DFT results

Crystal & Symmetry & System & experiment & Method & Result \\
\hline
trigonal AlTi$_{2}$Hf$_{2}$N$_{3}$ & #164 & P = 16 GPa & - & DFT (PBEsol) & density of states N(E) averaged over approximately E$_{F}$ ± 0.4 eV 0.262 states/eV per atom \\
wurtzite ZnO & - & +3% [11-20]/[0001] shear strain & unstrained ZnO (wurtzite, P63mc): band gap 3.37 eV & GW (G₀W₀@PBE) & computed energy band gap 2.07 eV \\